DFT results

linear response in r2SCAN run on 1H-CaAlSi (P-6m2) finished: electron-phonon mass enhancement parameter λ at the r2SCAN level = 0.86
linear response in r2SCAN run on InSb₂O₆ (P3̄1m, trigonal) finished: electron-phonon mass enhancement parameter λ at the r2SCAN level = 1.77
linear response in r2SCAN run on ZrNiSb (Pnma) finished: electron-phonon mass enhancement parameter λ at the r2SCAN level = 0.29
linear response in r2SCAN run on Al₇Li (Fm3̄m, cubic) finished: electron-phonon mass enhancement parameter λ at the r2SCAN level = 0.41